Q: What does DFT-PBEsol give for Ta2Ti2WRu3 [P4/mmm, tetragonal] (superlattice with 4/4 periodicity)?
A: The elastic constant C33 is 399.7 GPa, the elastic constant C44 is 75.34 GPa, the Poisson's ratio (Hill average) is 0.350, the longitudinal speed of sound in a polycrystal is 5.200 km/s, the transverse speed of sound in a polycrystal is 2.496 km/s and the elastic Debye temperature is 337.6 K.

Q: What does DFT-PBEsol give for CePt4 [I4/mmm, tetragonal]?
A: The elastic constant C33 is 231.4 GPa, the elastic constant C44 is 33.09 GPa, the highest zone-centre vibration of the computed cell is 205.3 cm⁻¹, the Poisson's ratio (Hill average) is 0.425, the longitudinal speed of sound in a polycrystal is 3.698 km/s and the transverse speed of sound in a polycrystal is 1.333 km/s.

Task: estimate the DFT-HSE06 result for TiNbAl2 [P4/mmm, tetragonal] (superlattice with 1/1 periodicity).
Answer: elastic constant C33 224.4 GPa, elastic constant C44 124.7 GPa, Poisson's ratio (Hill average) 0.255, longitudinal speed of sound in a polycrystal 7.052 km/s, transverse speed of sound in a polycrystal 4.044 km/s and elastic Debye temperature 527.5 K

Task: estimate the DFT-PBEsol result for MoAs [I41md, tetragonal].
Answer: elastic constant C33 260.4 GPa, elastic constant C44 83.99 GPa, Poisson's ratio (Hill average) 0.305, longitudinal speed of sound in a polycrystal 6.035 km/s, transverse speed of sound in a polycrystal 3.196 km/s and elastic Debye temperature 423.3 K